First-principles data

monoclinic Rb₂LaBiS₄ (space group P2/m) by r2SCAN meta-GGA => volume per atom 29.9 Å3/atom